A complex of titanium replacing silicon and fluorine replacing carbon in 4H-silicon carbide (P6₃mc, hexagonal) (4H polytype, charge +1, on the C site with 4 Si at 1.88 to 1.90 Å and the Si site with 4 C at 1.88 to 1.89 Å, atom: Ti with 3 C at 1.98 to 2.20 Å and 1 F at 2.14 Å, part of the defect) was studied in r2SCAN ΔSCF (remark: such values missed their lab check, which had only other elements), where its Ti 2p core-level shift with respect to Ti_Si in the 0 charge state equals 0.18 eV, its Ti 2p initial-state CLS vs. Ti_Si (q = 0) equals 0.62 eV and its final-state relaxation contribution to the Ti 2p BE shift (reference: Ti on the Si sublattice at charge 0) equals -0.44 eV. Within r2SCAN ΔSCF, a Ti atom (bonded to 5 N at 2.06 to 2.12 Å; 2.2 Å from the defect's centre; 2.1 Å into the electrode from the electrode's outer plane) at an N vacancy (4.2 Å into the electrode from the electrode's outer plane) in a stack of m-HfO₂(010) with TiN(001) top and bottom electrodes (remark: atoms' shifts narrowly missed their lab check; one small model of the interface; the stack has a lower, rebuilt form) is found to have a Ti 2p chemical shift relative to the same atom in the absence of the defect of -0.19 eV. N on O's site next to Ti on In's site in bixbyite In2O3 (Ia-3) (charge 0, on the In site with 6 O at 2.13 to 2.23 Å, atom: Ti with 1 N at 1.86 Å and 5 O at 2.00 to 2.32 Å, part of the defect) was studied in PBEsol ΔSCF on r2SCAN geometries (remark: such values missed their lab check, which had only other elements), where its Ti 2p core-level shift with respect to Ti_In in the +1 charge state equals -1.06 eV. A Ti atom (bonded to 4 N at 2.07 to 2.15 Å and 1 O at 2.14 Å; bonded to the added N; in the electrode's outer plane that the polarization points towards) at interstitial N (1.4 Å outside the electrode's outer plane that the polarization points towards) in a stack of TiN(111)/orthorhombic Hf₀.₅Zr₀.₅O₂/TiN(111) stack was studied in r2SCAN ΔSCF (remark: atoms' shifts narrowly missed their lab check; one small model of the interface; the stack's own moments are left out), where its Ti 2p chemical shift relative to the same atom in the absence of the defect equals 0.27 eV. Within r2SCAN ΔSCF, Be on Al's site next to Ti on Al's site in wurtzite AlN (P63mc) (charge 0, atom: Ti with 4 N at 1.88 to 1.97 Å, part of the defect) (remark: such values missed their lab check, which had only other elements) is found to have a Ti 2p core-level shift with respect to Ti_Al in the +1 charge state of -0.64 eV, a Ti 2p initial-state CLS vs. Ti_Al (q = +1) of -0.63 eV and a final-state relaxation contribution to the Ti 2p BE shift (reference: Ti on the Al sublattice at charge +1) of -0.01 eV. A Ti atom (bonded to 1 H at 1.75 Å and 6 N at 2.12 to 2.27 Å; bonded to the added H; 4.3 Å into the electrode from the electrode's outer plane) at interstitial H (3.3 Å into the electrode from the electrode's outer plane) in a stack of metal-insulator-metal stack of monoclinic (010) ZrO₂ with (001) TiN electrodes and an additional oxygen dose of 5.5 × 10¹⁴ atoms/cm² was studied in LAK ΔSCF on r2SCAN geometries (remark: atoms' shifts narrowly missed their lab check; one small model of the interface; a lower structure may be missing), where its Ti 2p chemical shift relative to the same atom in the absence of the defect equals -0.01 eV. Within HSE06 ΔSCF on r2SCAN geometries, a complex of fluorine replacing oxygen and aluminum replacing titanium in rutile titanium dioxide (P4₂/mnm, tetragonal) (charge 0, atom: Ti with 5 O at 1.83 to 1.95 Å and 1 F at 2.18 Å, 2.2 Å from the defect) (remark: such values missed their lab check, which had only other elements) is found to have a Ti 2p binding energy shift with respect to the pristine bulk of -0.11 eV. Within r2SCAN ΔSCF, a complex of titanium replacing hafnium and carbon replacing oxygen in HfZrO₄ (HZO) (Pc, monoclinic) (polar orthorhombic phase, Hf and Zr in alternate (001) planes, charge -2, on the O site with 2 Hf at 2.12 to 2.24 Å and 2 Zr at 2.15 to 2.26 Å, atom: Ti with 1 C at 1.88 Å and 6 O at 2.03 to 2.40 Å, part of the defect) (remark: such values missed their lab check, which had only other elements) is found to have a Ti 2p core-level shift with respect to Ti_Hf in the 0 charge state of -2.22 eV, a Ti 2p initial-state CLS vs. Ti_Hf (q = 0) of -1.98 eV and a final-state relaxation contribution to the Ti 2p BE shift (reference: Ti on the Hf sublattice at charge 0) of -0.24 eV.